First-principles data

[DFT-LDA] chromium molybdenum sulfide CrMoS₆ in #123, pressure: 4 GPa: spin polarisation near the Fermi level = 12.69 %, largest spin moment on one atom = 0.380 μB
[GGA-PBEsol] ErSi2 in P6/mmm, +2% uniaxial strain along [0001]: spin polarisation near the Fermi level = -83.37 %, largest spin moment on one atom = 2.392 μB, uniaxial stress, positive in tension = 0.641 GPa
[GGA-PBEsol] BaCaVO4 in I4mm: spin polarisation near the Fermi level = 83.80 %, largest spin moment on one atom = 0.744 μB
[GGA-PBE] BaCoSO in Cmcm, -1% biaxial strain in the (100) plane (remark: doubtful): spin polarisation near the Fermi level = -90.37 %